Calculations on Cu2FeAsO6 (space group P1) with r2SCAN+U yield a gravimetric heat capacity at constant volume (298 K) of 0.539 J/(g K).